First-principles data

Formula; Space group; Case; Functional; Remark; Result; observed
GaNb4Ge; P4/mcc, tetragonal; (101)-oriented surface, 4.0 Å thick layer; HSE06; -; E_vac − E_F 4.29 eV; -
SbGaS2Te; Cc; -; PBEsol; -; formation energy from the elements -0.35 eV/atom; -
Y3Te2S2; C2/m, monoclinic; (001)-oriented surface, 7.2 Å thick layer; r²SCAN+rVV10; -; E_vac − E_F 4.11 eV; -
GaCu2Hf2; P4/mbm, tetragonal; point defect Ge_Ga, substitution level 1/6; HSE06; doubtful: it includes the strain energy of another functional's geometry; substitutional energy -0.21 eV; -
PtCaH4; Immm, orthorhombic; (100)-oriented surface, 3.9 Å thick layer; HSE06; -; calculated E_g 3.63 eV; -
BaIrO3; P63mc; (10-10) surface, 19.8 Å film; PBEsol; -; average DOS within approximately ±0.2 eV of the Fermi level 0.507 states/eV per atom; -
Sn3Ge8Si; P3m1, trigonal; point defect P_Ge (site 4 of 8), substitution level 1/24; OFR2; doubtful: it includes the strain energy of another functional's geometry; substitutional energy 0.09 eV; -
Ru3WTi4; P4/mmm, tetragonal; point defect Mn_Ti (8-fold site), substitution level 1/16; r²SCAN+rVV10; -; "average DOS within approximately ±0.4 eV of the Fermi level 0.596 states/eV per atom; spin polarisation near the Fermi level 11.82 %; total spin moment m_s of the cell 3.993 μB; largest on-site spin moment 3.842 μB"; -
CdSe; P4_2/mnm, tetragonal; -; MVS; -; "energy at which optical absorption first reaches 10 per micrometre 3.544 eV; reflectance at 589 nm 18.42 %; n(589 nm) 2.503; extinction coefficient k at 589 nm 0.028; n(193 nm) 2.214; extinction coefficient k at 193 nm 1.346"; CdSe (P63mc): refractive index 2.56 (low-intensity index)
Sc7Y3; -; film with its surfaces parallel to the (100) planes, t_film ≈ 8 Å, surface ∥ parent {110}_cubic, outermost Sc → Zr; HSE06; -; average DOS within approximately ±0.2 eV of the Fermi level 1.172 states/eV per atom; -
Zr3Mn2Zn; P4/mmm; (110) surface, 4.5 Å film; r²SCAN+SOC; -; E_vac − E_F 3.97 eV; -
Ti6Ni7Al16; Fm-3m; neutral Ni-on-Ti antisite, 29-atom cell; r²SCAN; -; "average outward movement of the atoms coordinating the defect site -0.026 Å; maximum host-atom displacement Δr_max 0.411 Å"; -
CuNiC4N4; -; 2D form; N12-SX; -; VBM depth below vacuum 7.56 eV; -
MgCaS2; -; film with its surfaces parallel to the (001) planes, slab thickness of about 8 Å, surface indexed in the ordered cell; PBEsol; -; electron affinity χ 2.06 eV; -
Hf3GaO; Cmcm; -; HSE06; -; volume 16.3 Å³/atom; -
TaLiNa2S4; P-42m, tetragonal; point defect W_Ta, substitution level 1/4; r²SCAN; -; substitutional energy 2.63 eV; -
Sr3Cr2O8; R-3m; neutral N interstitial, 26-atom cell; r²SCAN+rVV10; doubtful: differences from other cells or methods may come from unequal k-meshes, smearings or other settings; largest on-site spin moment 1.309 μB; -
RhIrTi4; P4/mmm, tetragonal; -; PET-OMat-S (machine-learned potential); -; volume 15.5 Å³/atom; -
SnInZr; Cmcm, orthorhombic; (001)-oriented surface, 4.2 Å thick layer; LDA; -; E_vac − E_F 4.29 eV; -
LiNa2PSe4; I-4, tetragonal; (100)-oriented surface, 10.7 Å thick layer; PBEsol+D3(BJ); -; VBM depth below vacuum 5.48 eV; -
PbSnBeMgP4; I-4, tetragonal; -; HSE06; -; bulk elastic modulus 68 GPa; -
In2Mg6N; Fm-3m, cubic; (111)-oriented surface, 5.1 Å thick layer; PBEsol; doubtful; average DOS within approximately ±0.2 eV of the Fermi level 0.492 states/eV per atom; -
Cr2Ti2CN3; R-3m, rhombohedral; (11-20)-oriented surface, 4.4 Å thick layer; TASK; -; "average DOS within approximately ±0.2 eV of the Fermi level 0.363 states/eV per atom; spin polarisation near the Fermi level 34.23 %; largest on-site spin moment 2.536 μB"; -
WSTe; F-43m, cubic; -; HSE12s; doubtful: the cell's symmetry or starting geometry may have kept it from a lower structure; average DOS within approximately ±0.4 eV of the Fermi level 0.566 states/eV per atom; -
Ni3GeSe4; Amm2, orthorhombic; -; LDA; -; average DOS within approximately ±0.4 eV of the Fermi level 0.813 states/eV per atom; -
Zn2CdS3; R3m, rhombohedral; (11-20)-oriented surface, 5.8 Å thick layer; vdW-DF2; -; calculated E_g 2.04 eV; -
ordered In0.5Ga0.5P0.25Sb0.75; P3m1, trigonal; (11-20)-oriented surface, 4.3 Å thick layer; EV93; -; VBM depth below vacuum 4.87 eV; -
Al4PAsSb2; P3m1; (11-20) surface, 4.1 Å film; HISS; -; electron affinity χ 3.54 eV; -
Mg2NbPd3; P4/mmm; (101) surface, 8.5 Å film; HSE06; -; average DOS within approximately ±0.2 eV of the Fermi level 0.453 states/eV per atom; -
AlV4MgC2; P-6m2, hexagonal; point defect Pb_Al, substitution level 1/4; PBEsol; -; substitutional energy 1.38 eV; -
ZnRuSrP; P4/nmm, tetragonal; neutral point defect V_Sr, 32-atom host supercell, chemical potentials taken from the elemental phases; r²SCAN; -; defect formation energy 2.65 eV; -
ZrNb2Mo; P4/mmm; (110) surface, 9.1 Å film; HSE03; -; average DOS within approximately ±0.2 eV of the Fermi level 0.766 states/eV per atom; -